Simulation summary

monoclinic Li₅TiP₃ in C2/m, No. 12 | HSE06 | calculated minimum vertical gap between the valence and conduction bands 1.40 eV